DFT results

[r2SCAN+rVV10] RuMgScB₆ in Pbam: total magnetic moment per atom = 0.00 Bohr magnetons per atom
[r2SCAN+rVV10] Al₂KGeAs in P3m1: total magnetic moment per atom = 0.00 Bohr magnetons per atom
[DFT (r2SCAN)] Ir₆WV in P-6m2: total magnetic moment per atom = 0.00 Bohr magnetons per atom
[DFT (r2SCAN)] Hf₄Sc₂C₇ in I4/mmm: total magnetic moment per atom = 0.00 Bohr magnetons per atom
[r2SCAN+D4] V₂Te₃I₄ in P-3m1 (remark: the magnetic order is undecided): total magnetic moment per atom = 0.67 Bohr magnetons per atom
[r2SCAN+U] TaNi₂Ho₃O₉ in P2₁/c (remark: 4f moments left out): total magnetic moment per atom = 0.00 Bohr magnetons per atom
[r2SCAN+U] FeAl₂P₃O₁₂ in P-1: total magnetic moment per atom = 0.00 Bohr magnetons per atom
[DFT (r2SCAN)] SrLiAsO₄ in P31c: total magnetic moment per atom = 0.00 Bohr magnetons per atom
[DFT (r2SCAN)] IrPt₂TeSe₅ in P2/m: total magnetic moment per atom = 0.00 Bohr magnetons per atom
[DFT (r2SCAN)] BeB₄ in I4/m: total magnetic moment per atom = 0.00 Bohr magnetons per atom
[DFT (r2SCAN)] Cu₁₂Pd₃Si₄ in I-43d: total magnetic moment per atom = 0.00 Bohr magnetons per atom
[DFT (r2SCAN)] Ni₂TaTe₂ in P-3m1 (remark: the magnetic order is undecided): total magnetic moment per atom = 0.00 Bohr magnetons per atom
[r2SCAN+U] ordered Na₃Sr₀.₅Ca₀.₅Fe₂P₃O₁₂ in R-3: total magnetic moment per atom = 0.00 Bohr magnetons per atom
[DFT (r2SCAN)] MgTi4GeN4 in P63/mmc: total magnetic moment per atom = 0.00 Bohr magnetons per atom
[r2SCAN+U] VCsO₂ in I-42d: total magnetic moment per atom = 0.00 Bohr magnetons per atom
[DFT (r2SCAN)] Cs2In3 in I4/mmm: total magnetic moment per atom = 0.00 Bohr magnetons per atom
[r2SCAN+rVV10] AlLiSiS₄ in Pc: total magnetic moment per atom = 0.00 Bohr magnetons per atom
[DFT (r2SCAN)] Os₃MoSi₄ in R3: total magnetic moment per atom = 0.00 Bohr magnetons per atom
[r2SCAN+rVV10] In₄LaRbI₈ in P1: total magnetic moment per atom = 0.00 Bohr magnetons per atom
[r2SCANh] ScBiS₃ in Pnma: total magnetic moment per atom = 0.00 Bohr magnetons per atom
[DFT (r2SCAN)] MgGeSe₂ in R-3m: total magnetic moment per atom = 0.00 Bohr magnetons per atom
[DFT (PBEsol)] B33 NiZr: total magnetic moment per atom = 0.00 Bohr magnetons per atom
[r2SCAN+rVV10] BiMg₆SbN₂ in Fm-3m: total magnetic moment per atom = 0.00 Bohr magnetons per atom
[DFT (r2SCAN)] Ti2Nb2O9 in Cmcm: total magnetic moment per atom = 0.00 Bohr magnetons per atom